With a study of an altermagnet's splitting in HSE06 (with r2SCAN+U's k-mesh correction), we obtain for MnF2 (space group Pbcn) a mean AM spin splitting at the HSE06 level of 0.029 eV.
Calculations on Co2F5 (space group C2/c) with a test of r2SCAN+U's magnetic order (no splitting calculated) yield a mean AM spin splitting at the HSE06 level of 0.000 eV.